Computed values

With r²SCAN, we obtain for a (110)-oriented surface of cubic Rb₂PbUO₆ (rubidium lead uranium oxide) [Fm-3m, #225] a surface energy per unit area of 0.82 J m-2.
Calculations on alpha-Bi₂O₃ with r²SCANh (remark: without LO-TO splitting) yield a top zone-centre optical mode of 563 1/cm.
With r²SCAN+rVV10, we obtain for monoclinic Cs₂Cd₅SnSe₈ (cesium cadmium tin selenide) [C2/c, #15] a theoretical density of 5.12 g cm⁻³, an energy relative to competing phases of 0 meV/atom and an atomisation energy per atom of 2.96 eV/atom.
With r²SCAN, we obtain for rhombohedral Ti₁₀Ta₅C₁₂ (titanium tantalum carbide) [R3, #146] a theoretical density of 8.28 g cm⁻³, an energy relative to competing phases of 18 meV/atom, an atomisation energy per atom of 7.51 eV/atom and a D(EF) of 0.128 per eV per atom.
Calculations on cubic Ir₃In₃Ge₄ (iridium indium germanide) [Im-3m, #229] with r²SCAN yield a theoretical density of 10.91 g cm⁻³, an energy relative to competing phases of -58 meV/atom, an atomisation energy per atom of 4.72 eV/atom and a D(EF) of 0.31 per eV per atom.
With r²SCAN, we obtain for orthorhombic intermetallic Ti₇Ta [Amm2, #38] (remark: the magnetic order is undecided) a magnetic moment per atom of 0.00 μB per atom.
Calculations on orthorhombic intermetallic PdAl₄ [Ccce, #68] with r²SCAN yield a spectral bandwidth of optical hyperbolicity of 0.00 eV, a C*ab of 2, a L* colour parameter of 88, a CIELAB a* of 0.00, a color coordinate b* of 2 and a minimum plasma energy over polarizations of 5.02 eV.
Calculations on TbMoN3 [I41] (temperature: 300) with r²SCAN yield a largest eigenvalue of κ_lat (r2SCAN, phonon BTE, T = 300 K) of 1.55 W m-1 K-1, a Tr(κL)/3 of the isotopically pure material at 300 K (BTE, r2SCAN functional) of 1.46 W m-1 K-1, a 4ph scattering rate Γ_4ph normalised by the total rate for heat-carrying modes at 300 K (BTE with r2SCAN force constants) of 12.0 %, a phonon MFP at 50% of cumulative κL at 300 K from the Boltzmann transport equation with r2SCAN of 42.8 nm, a lattice thermal conductivity along the a axis at 300 K from the Boltzmann transport equation with r2SCAN of 1.41 W m-1 K-1 and a lattice thermal conductivity along the b axis at 300 K (BTE, r2SCAN) of 1.41 W m-1 K-1.
With r²SCAN+U, we obtain for triclinic V₂Mo₂O₁₁ (vanadium molybdenum oxide) [P1, #1] a magnetic moment per atom of 0.00 μB per atom.
Calculations on hexagonal Y₂O₂Se [P6₃/mmc, #194] (temperature: 300) with r²SCAN+rVV10 yield a lattice thermal conductivity along the c axis at 300 K (BTE, r2SCAN) of 13.07 W m-1 K-1.
With r²SCAN+U, we obtain for monoclinic Gd₃Ti₄SbO₁₄ [P2₁, #4] a calculated band-gap energy of 2.69 eV.
Calculations on a (10-17)-oriented surface of rhombohedral intermetallic PtCu₆ [R-3m, #166] with r²SCAN yield a work function of 4.82 eV.
With r²SCAN, we obtain for a (010)-oriented surface of orthorhombic ZnBeP₂ON₄ [Cmc2₁, #36] a work function of 5.56 eV.
Calculations on orthorhombic CrNbO₄ (chromium niobium oxide) [Pbcn, #60] with r²SCAN+U yield a magnetic moment per atom of 0.00 μB per atom.
Calculations on monoclinic Pt₂TiO₆ (platinum titanium oxide) [P2/m, #10] with HSE06 yield an atomic volume of 16.3 A^3/atom.
With HSE06, we obtain for monoclinic Cd₄SiAs₄ [P2₁, #4] a calculated direct gap Eg^dir of 0.46 eV.